First-principles data

| Compound | Space group | Method | Energy of formation [eV/atom] |
|---|---|---|---|
| Zn8SnGe3O16 | Cm, No. 8 | r²SCAN | -1.67 |